{"formula": "α-cristobalite SiO2(101) with 4.9 single silanols per nm²", "case": "reaction O-SiH(NMe2)2* + H → O-Si(NMe2)2* + H2 (hydrogen abstraction by a radical; following O-H* + SiH(NMe2)3 → O-SiH(NMe2)2* + HNMe2; the grafted Si is bonded to one O of the surface), 1.63 nm² cell", "xc": "ωB97M-V//r2SCAN+rVV10", "remark": "not checked against measurements", "adsorption energy before reaction (negative if bound) [eV]": 0.15, "reaction energy (from the separated reactants to the separated products) [eV]": -0.32, "reaction energy (from the separated reactants to the adsorbed products, before desorption) [eV]": -0.36, "desorption energy of the gaseous product [eV]": 0.04}
{"formula": "Si(100)-(2×1) slab fully H-capped at the dimers, one H per dimer atom", "case": "etch step (*Si)2(*SiH)GeH + H2O2(g) → (*Si)2GeH(OH) + *SiH(OH) (H2O2 breaking the Ge-Si dimer bond; Ge in place of the reacting Si atom), simulation cell with a 1.18 nm² cross-section parallel to the surface", "xc": "rev-vdW-DF2//r2SCAN+rVV10", "remark": "not checked against measurements", "adsorption energy before reaction (negative if bound) [eV]": -0.21, "reaction energy (from the separated reactants to the product) [eV]": -4.32}
{"formula": "Si0.5Ge0.5(100)-(2×1), with one Cl on each dimer atom", "case": "etch step (*Ge)(*GeCl)(*Si)SiCl + Cl2(g) → (*GeCl)(*Si)SiCl2 + *GeCl (Cl2 breaking the Si-Ge back bond), 1.22 nm² cell", "xc": "ωB97M-V//r2SCAN+rVV10", "remark": "not checked against measurements; one random arrangement of the alloy", "adsorption energy before reaction (negative if bound) [eV]": -0.19, "reaction energy (from the separated reactants to the product) [eV]": -1.65}
{"formula": "clean Ge(100)-p(2×2) with asymmetric dimers", "case": "etch step CH2F2(g) → CH2F (on 1 Ge) + F (on 1 Ge) (CH2F2 breaking its C-F bond), computational cell spanning 1.28 nm² in the surface plane", "xc": "RPBE//r2SCAN+rVV10", "remark": "not checked against measurements", "adsorption energy before reaction (negative if bound) [eV]": 0.17, "reaction energy (from the separated reactants to the product) [eV]": -1.02}